First-principles data

rev-vdW-DF2 run on reaction Ru(chd)(CO)3* → Ru(chd)(CO)2* + CO* on Al-terminated RuAl(100) precovered with 22.3 Ru per nm², 1.61 nm² cell, chd: 1,3-cyclohexadiene (remark: the barrier may be too high, as the path starts above the reactants' lowest state; the search may have missed a lower arrangement of the layer) finished: Ru-C distance in the transition state (breaking bond) = 2.77 Å, magnitude of the transition state's imaginary frequency (rigid slab) = 41 cm-1, net Bader charge on the adsorbate in the transition state = -1.22 e, zero-point correction to the forward barrier = 0.01 eV
rev-vdW-DF2 run on reaction Ru(EtCp)(dmpd)* → Ru(EtCp)* + dmpd* on Ru(10-15), dmpd: 2,4-dimethylpentadienyl finished: Ru-C distance in the transition state (breaking bond) = 2.94 Å, magnitude of the transition state's imaginary frequency (rigid slab) = 56 cm-1, zero-point correction to the forward barrier = 0.00 eV